Computed values

PET-MAD-S 1.6+D3(BJ) (machine-learned potential) run on LaLuO3 (Pnma), (100) surface, 11.8 Å film finished: surface energy per unit area = 1.4 J/m²
PBE run on Nb2CO (P-6m2, No. 187) finished: cell parameter a = 2.987 Å, unit cell dimension c = 5.886 Å
PBEsol run on ScNbAl2Sb2 (scandium niobium aluminum antimonide) (Pm, No. 6) finished: theoretical E_gap = 0.0 eV
GW (G₀W₀@PBEsol) run on PbSO3 (P21/m) finished: theoretical E_gap = 4.6 eV
SCAN run on ordered ZrSi0.5Ge0.5O4 (C2, No. 5), neutral vacancy on the O sublattice (next to 1 Si), 24-atom cell, from the pure elements (remark: doubtful: it includes the strain energy of another functional's geometry) finished: energy of formation = 6.4 eV
PET-MAD-S 1.6 (machine-learned potential) run on Al2CS (R3m), (11-20) surface, 3.4 Å film finished: surface energy per unit area = 0.8 J/m²
PBEsol run on ordered Ge1.5Si1.5N4 (P-6, No. 174), neutral vacancy on the Si sublattice, 42-atom cell finished: average nearest-neighbor outward relaxation at the defect site = 0.084 Å, max. displacement of host atoms = 0.215 Å
PBE+D3(BJ) run on Nb2WMoS8 (Pmm2), Fe substituting for Mo, 1 in 4 (remark: doubtful) finished: D(E) averaged from about 0.4 eV below to about 0.4 eV above EF = 0.346 states/eV per atom
PBEsol run on Si2CGe (Cm), neutral Ge vacancy (site 2 of 3), 36-atom cell finished: average nearest-neighbor outward relaxation at the defect site = -0.374 Å, max. displacement of host atoms = 0.559 Å
r2SCAN run on PdZn, (101) film, about 9 Å thick, with Hg for the outermost Zn finished: D(E) averaged from about 0.2 eV below to about 0.2 eV above EF = 0.275 states/eV per atom
PBE run on ZrN (zirconium nitride) (P6_3/mmc, No. 194), (10-10) face, 11.1 Å film finished: surface energy per unit area = 2.0 J/m²
PBE run on HfZr2TiN2 (Amm2), (010) surface, 7.7 Å film finished: theoretical E_gap = 0.0 eV
LDA run on MgCd3Zn2S6 (magnesium cadmium zinc sulfide) (P3m1, No. 156), neutral vacancy on the Zn sublattice (site 2 of 2), 36-atom cell, from the pure elements (remark: doubtful: it includes the strain energy of another functional's geometry) finished: energy of formation = 4.2 eV
PET-OMAD-S (machine-learned potential) run on NbW2 (I4/mmm), neutral W-on-Nb antisite, 27-atom cell, W-rich finished: energy of formation = 0.0 eV
PBEsol run on RuP (ruthenium phosphide), (100) surface slab, about 8 Å thick, with As for the outermost P finished: mean nearest-neighbour (NN) spacing = 2.357 Å, distance between the outermost atomic planes = 7.823 Å, nearest-neighbour separation between a substitutional atom and the host film = 2.448 Å
LDA run on lautite (CuAsS), Se-on-S substitution, 1 in 8 (remark: doubtful: it includes the strain energy of another functional's geometry) finished: substitutional energy = 0.4 eV